Q: What does PBEsol give for Ni segregated at the Σ3 (111)[1-10] symmetric tilt grain boundary in fcc Cu (0.66 nm² per solute atom) (remark: the same calculation in r2SCAN missed its lab check)?
A: The E_seg at the most favorable segregation site, relative to a substitutional site in bulk Cu (negative if bound) is 0.01 eV.